At the rev-vdW-DF2//r2SCAN+rVV10 level, the reaction Mo(cht)(CO)3 → C10H7MoO3* + H* (by C-H scission, on the surface's metal atoms; Mo(cht)(CO)3 = tricarbonyl(cycloheptatriene)molybdenum) at a full inhibitor layer of acetylacetone (enol) (bound by Hacac → C5H7O2* + ½ H2; 3.4 per nm²) on bare TiN(100) surface (1.78 nm² cell) (remark: not checked against measurements; from a constrained structure, not a true saddle) shows a saddle-point energy relative to the isolated reactants of 4.59 eV and an E_TS(inhibited) − E_TS(uninhibited), each at its best site of 4.75 eV.